Q: What does r2SCAN meta-GGA give for monoclinic InIr$_2$O$_6$ [#11]?
A: The max. atomic moment is 0.20 Bohr magnetons, the μ$_{0M}$ is 0.00 T and the energy of the lowest non-ferromagnetic order relative to the ferromagnetic state is -4 meV per magnetic atom.

Q: What does r2SCAN+rVV10 give for triclinic TiNbSe$_5$ [#2]?
A: The max. atomic moment is 0.40 Bohr magnetons, the μ$_{0M}$ is 0.00 T, the Fermi-level spin polarization magnitude is 0.00 % and the energy of the lowest non-ferromagnetic order relative to the ferromagnetic state is -12 meV per magnetic atom.

Q: What does r2SCAN meta-GGA give for Ba4Cu [Cmce]?
A: The max. atomic moment is 0.07 Bohr magnetons, the μ$_{0M}$ is 0.02 T and the Fermi-level spin polarization magnitude is 25 %.

Task: estimate the r2SCAN+U result for orthorhombic NaCaMnO$_4$ [#63].
Answer: max. atomic moment 1.51 Bohr magnetons, μ$_{0M}$ 0.00 T and energy of the lowest non-ferromagnetic order relative to the ferromagnetic state -1 meV per magnetic atom

Q: What does r2SCAN+rVV10 give for Sc9Te2 [Cmc21]?
A: The max. atomic moment is 0.20 Bohr magnetons, the μ$_{0M}$ is 0.00 T and the Fermi-level spin polarization magnitude is 1 %.

Task: estimate the r2SCAN meta-GGA result for cubic MnFe$_{64}$Si$_{63}$ [#221].
Answer: max. atomic moment 3.33 Bohr magnetons and μ$_{0M}$ 0.03 T

Task: estimate the r2SCAN meta-GGA result for orthorhombic Sr$_4$ZnSi$_3$ [#38] (remark: the magnetic order is undecided).
Answer: max. atomic moment 0.03 Bohr magnetons, μ$_{0M}$ 0.02 T and Fermi-level spin polarization magnitude 14 %

Q: What does r2SCAN meta-GGA give for hexagonal Ti$_2$AsS [#187]?
A: The max. atomic moment is 0.51 Bohr magnetons, the μ$_{0M}$ is 0.24 T, the Fermi-level spin polarization magnitude is 3 % and the energy of the lowest non-ferromagnetic order relative to the ferromagnetic state is 9.6 meV per magnetic atom.